Task: estimate the DFT-r2SCAN result for ErNi₄As₂ in P4₂/mnm.
Answer: formation energy -0.66 eV/atom

Q: What does DFT-HSE06 give for Ca₂Bi₂Se₅ in P3̄m1?
A: The formation energy is -1.19 eV/atom.